- Nb [Im3̄m, No. 229], substrate-free layer, 0.7 nm thick, parallel to the (110) plane, 3 atomic planes, ordered array of 6.4 H adatoms per nm² on the upper surface: r²SCAN (remark: not checked against measurements) adsorption energy per H atom relative to ½ H₂ (negative = bound, no ZPE) -1.02 eV
- NbAs [I41md], free-standing 1.13 nm thick (112) film, 10 atomic layers, unlike faces with the top one Nb-terminated, with 3.2 H atoms/nm² adsorbed in an ordered layer on the top face: RPBE on rescaled r2SCAN geometries (remark: not checked against measurements) adsorption energy per H atom relative to ½ H₂ (negative = bound, no ZPE) -0.75 eV